Calculated properties

We ran r2SCAN+D3(BJ) on Se substituting for O in Ra2YOsO6 (Fm-3m) (1 in 18) (remark: not the ground state; doubtful: the cell isn't fully relaxed) and found that its total magnetic moment per cell is 9 μB and its maximum spin magnetic moment on a single atom is 1.615 μB.
When MgBeGe2P4 (I-4) is calculated with SG4, the calculated E_gap is 1.0 eV.
When a (010) slab of W2Nb (Cmmm) (d_slab = 13.5 Å) is calculated with r2SCAN meta-GGA, the mean nearest-neighbour distance is 2.724 Å, the z_max − z_min of the slab's atomic positions is 11.30 Å and the shortest interatomic distance d_min is 2.657 Å.
When Au8V (I4/mmm) is calculated with MACE-MPA-0 (machine-learned potential) (remark: not the ground state), the E_f is 0.0 eV atom⁻¹.
We ran optB88-vdW on Al16Ni7Ti6 (Fm-3m) (remark: doubtful: it includes the strain energy of another functional's geometry) and found that its E_f is -0.6 eV atom⁻¹.
When a Cr-for-Nb substitution (Cr_{Nb}) in NbAs2 (niobium diarsenide) (C2/m) (dopant: Cr, 6.25%) is calculated with r2SCAN meta-GGA, the total magnetic moment per cell is 1.01 μB and the maximum spin magnetic moment on a single atom is 2.362 μB.
We ran DFT-LDA on a neutral Nb-on-W antisite defect (Nb_{W}) (next to 2 Nb and 6 Ta) in W3NbTa2 (Cmmm) (36-atom host supercell, chemical potentials taken from the elemental phases) (remark: doubtful: it includes the strain energy of another functional's geometry) and found that its E_form is 0.1 eV.
We ran r2SCAN meta-GGA on a (100) slab of RhZr4Ge (I422) (d_slab = 6.5 Å) and found that its surface energy γ is 2.0 J m⁻².
When a Cl-for-P substitution (Cl_{P}) (3-fold site) in Ni12Y2P7 (P-6) (sublattice concentration 1/14) is calculated with GAM (remark: doubtful: it includes the strain energy of another functional's geometry), the substitution energy E_sub is 1.8 eV.
We ran HSE06 hybrid DFT on a neutral Ca vacancy in CaCuAl (I4/mmm) (30-atom cell, from the pure elements) (remark: doubtful: it includes the strain energy of another functional's geometry) and found that its E_form is 2.7 eV.
When the (001) surface of Nb5In2 (C2/m) (14.7 Å film) is calculated with r2SCAN meta-GGA, the surface energy γ is 2.1 J m⁻².
When a neutral Cu interstitial in WP2 (C2/m) (36-atom cell) is calculated with DFT (PBEsol) (remark: doubtful: the average over energy may be far from the value at the Fermi level itself, and can even change the other way), the DOS near EF (about ±0.4 eV) is 0.286 states/eV per atom.